1. Ge(100)-(2×1), OH + H on every dimer, non-alternating (all OH on the same side of the dimer row), reaction O-H* + Ta(NMe2)5 → O-Ta(NMe2)4* + HNMe2 (first ligand exchange), A = 1.28 nm² per surface cell: r2SCAN+rVV10 TS distance between the H and N atoms that become bonded 1.49 Å, TS distance between the Ta and O atoms that become bonded 2.31 Å, R(O-H) in the transition-state geometry, bond broken 1.09 Å, R(Ta-N) in the transition-state geometry, bond broken 2.18 Å, lower bound on ν‡ (imaginary mode, absolute value) 351 cm^-1
2. hydroxylated monoclinic HfO2(001), with 7.6 bridging OH per nm², reaction O-H* + O-Ta(NMe2)4* → (O)2Ta(NMe2)3* + HNMe2 (later ligand exchange; following O-H* + Ta(NMe2)5 → O-Ta(NMe2)4* + HNMe2; the grafted Ta is bonded to two O and one OH of the surface), 1.06 nm² cell: r2SCAN+rVV10 saddle-point distance R(H···N) of the bond formed in the reaction 1.48 Å, saddle-point distance R(O···H) of the bond broken in the reaction 1.11 Å, saddle-point distance R(Hf···N) of the bond broken in the reaction 2.28 Å, saddle-point distance R(Ta···N) of the bond broken in the reaction 3.74 Å, imaginary wavenumber of the transition state (lower limit) 653 cm^-1